Crystal & Symmetry & System & Functional & Remark & Relative energy E$_{rel}$ (reference: R3m structure) [meV per atom] \\
\hline
zinc-blende ZnS & F$\bar{4}$3m, No. 216 & - & Stillinger-Weber (force field) & - & 0.00 \\
4H-SiC & - & - & non-SCC DFTB (tight binding) & - & 3.43 \\
BiP & P6$_3$mc, No. 186 & - & PBE & - & 138.2 \\
zinc-blende Si$_{0.5}$Sn$_{0.5}$ & - & - & r²SCAN & - & -60.49 \\
monoclinic InSe & C2/m & - & PBE & doubtful: it includes the strain energy of another functional's geometry & 41.90 \\
ordered Mg$_{0.5}$Zn$_{0.5}$O & P3m1, No. 156 & - & rigid-ion Morse (force field) & - & -22.06 \\
cubic SrTiO$_3$ & - & - & LDA (VWN) & - & 0.00 \\
rock-salt BN & - & - & MACE-MPA-0 (machine-learned potential) & doubtful: it includes the strain energy of another functional's geometry & 1827 \\
GaSe & P6$_3$/mmc, No. 194 & - & LDA & doubtful: it includes the strain energy of another functional's geometry & 168.6 \\
LiAgO & I4/mmm, No. 139 & I4/mmm starting geometry & SevenNet-0 (machine-learned potential) & - & -196.5 \\
BiMnO$_3$ & Pm$\bar{3}$m, No. 221 & - & LDA & doubtful: it includes the strain energy of another functional's geometry & 54.42 \\
BiSb & Fm$\bar{3}$m, No. 225 & - & PBE+D3(BJ) & - & 28.33 \\